Computed values

- (112̄0)-oriented AlBN₂ surface (space group #160), t_film = 7.1 Å: rev-vdW-DF2 computed band gap 2.08 eV
- Ga₄Al₂P₃N₃ (space group #6): DFT-r2SCAN computed band gap 0.00 eV
- (101̄0)-oriented β-diniobium nitride surface, t_film = 4.6 Å: revPBE computed band gap 0.00 eV [experiment: bulk Nb2N (hexagonal, P63/mmc): band gap 0 eV (a metal, no gap)]
- HfSnO4 (space group P21/m), (010) surface, 3.4 Å film: DFT-PBE computed band gap 2.88 eV
- Heusler Ni2MnSn (space group Fm-3m), (110) surface, 8.4 Å film: DFT-PBE computed band gap 0.00 eV
- (1 1 1)-oriented platinum disulfide surface (space group #205), t_film = 10.1 Å: DFT-r2SCAN (remark: doubtful: the gap is so narrow that the bands may be crossed or inverted) computed band gap 0.04 eV [experiment: bulk PtS2 (P-3m1): band gap 0.95 eV]
- NbWS₃Se (space group #8), 2D sheet, 1 monolayer: PBE+D3(BJ) computed band gap 0.00 eV
- SrAu₂Ge₂ (space group #69): DFT-r2SCAN computed band gap 0.00 eV